Calculated properties

Q: What does r2SCAN give for Mg2Ir5AlSi2 in P4/mbm?
A: The calculated band gap with spin-orbit coupling is 0.00 eV.